DFT results

| crystal | symmetry | system | functional | remark | result |
|---|---|---|---|---|---|
| α-cristobalite SiO2(101) with 4.9 single silanols per nm² | - | band of the Hf-O stretch of OH bonded to Hf (mixed with the Hf-O stretch of O bonded to two Hf; skeletal bend at Hf bonded to five O; one mode per cell) at the reacting site after the step Hf-O-H* + HfCl4 → Hf-O-HfCl3* + HCl (earlier: HfCl4 binds at O-H and loses Cl as HCl, then H2O replaces the grafted group's Cl with OH, releasing HCl (three times)), 1.6 nm² cell | PBEsol | such values missed their lab check in r2SCAN+rVV10; the product may have lower forms | harmonic wavenumber 635 cm-1 |
| gaseous SnH2Cl⁻ | - | singlet, anion of: chlorodihydridotin | ωB97X-D3(BJ) | - | harmonic wavenumber (mode 1 of 6 in ascending order) 265 cm-1; harmonic wavenumber (mode 2 of 6 in ascending order) 526 cm-1; harmonic wavenumber (mode 3 of 6 in ascending order) 566 cm-1; harmonic wavenumber (mode 4 of 6 in ascending order) 783 cm-1; harmonic wavenumber (mode 5 of 6 in ascending order) 1624 cm-1; harmonic wavenumber (mode 6 of 6 in ascending order) 1629 cm-1 |
| beta-Si3N4 | - | vacancy-phosphorus pair (Va_Si–P_Si), charge -3, Cs symmetry, local vibrational mode: the 2nd highest of 3 found about its light atoms, mostly of atoms other than the defect's P, in a phonon gap | HSE06 at r2SCAN's lattice | its lab check passed, but had no case like this; further local modes may be missing | harmonic wavenumber 800 cm-1 |
| diamond cubic Si | Fd-3m | carbon in an interstitial position (C_i), charge -1, Cs symmetry, local vibrational mode: the highest of 2 | PBEsol at r2SCAN's lattice | - | harmonic wavenumber (64-site cell, one k-point) 996 cm-1 |
| gaseous BaF2⁻ | - | doublet, anion of: barium difluoride | ωB97X-D3(BJ) | - | harmonic wavenumber (mode 1 of 3 in ascending order) 104 cm-1; harmonic wavenumber (mode 2 of 3 in ascending order) 366 cm-1; harmonic wavenumber (mode 3 of 3 in ascending order) 388 cm-1 |
| TiN(111), with a full layer of O in the places of the next N | - | band of the antisymmetric Ti-O stretch of O bonded to three Ti (22 modes per cell), slab model with a cell area of 0.9 nm² | r2SCAN+rVV10 | such values missed their lab check in r2SCAN+rVV10; an idealized termination; less sure, as it couples to atoms that were held | harmonic wavenumber (intensity-weighted mean) 412 cm-1 |
| ferroelectric orthorhombic HfO2 | - | oxygen-hydrogen pair (O_i–H_i), charge +1, at a 3-fold site of O, C1 symmetry, local vibrational mode: the 2nd highest of 4, mainly a stretch of O-O | RPBE at r2SCAN's lattice | its lab check passed, but had no case like this; the structure may be metastable in r2SCAN | harmonic wavenumber 937 cm-1 |
| β-Ga2O3 | - | hydrogen-nitrogen pair (H_i–N_O), charge 0, at a 3-fold site of O, Cs symmetry, local vibrational mode: the 3rd highest of 3, a bend or wag of H across its bond to N | HSE06 at r2SCAN's lattice | - | harmonic wavenumber 1217 cm-1 |
| ZnGaInO4 | P2/m | oxygen-silicon pair (O_i–Si_Ga), Ga and Zn ordered in rows, charge -1, C1 symmetry, local vibrational mode: the 3rd highest of 4 | r²SCAN | its lab check passed, but had no case like this | harmonic wavenumber 792 cm-1; harmonic wavenumber (³⁰Si in place of ²⁸Si at the defect's Si) 787 cm-1; harmonic wavenumber (¹⁸O in place of ¹⁶O at the defect's O) 787 cm-1; harmonic wavenumber (¹⁸O in place of ¹⁶O at an O 1.70 Å from the defect's Si) 773 cm-1 |
| hydroxylated alpha-Al2O3 (0001) carrying 15.3 × 10¹⁴ bridging OH/cm² | - | band of the bend of OH bonded to two Al (the highest in wavenumber of 3 such; 8 modes per cell) at the reacting site before the step O-H* + MoOCl4 → O-MoOCl3* + HCl, slab model with a cell area of 1.4 nm² | rev-vdW-DF2 | such values missed their lab check in r2SCAN+rVV10; less sure, as it couples to atoms that were held | harmonic wavenumber (intensity-weighted mean) 901 cm-1 |
| ordered Hf0.5Zr0.5O2 | Pc | nitrogen in an interstitial position (N_i), polar orthorhombic phase, Hf and Zr in alternate (001) planes, charge +1, C1 symmetry, local vibrational mode: the only one | HSE06 at r2SCAN's lattice | its lab check passed, but had no case like this | harmonic wavenumber 1072 cm-1 |
| wurtzite GaN | - | hydrogen-indium pair (H_i–In_Ga), charge -1, Cs symmetry, local vibrational mode: the 3rd highest of 3 | RPBE at r2SCAN's lattice | - | harmonic wavenumber (72-site cell, one k-point) 1168 cm-1 |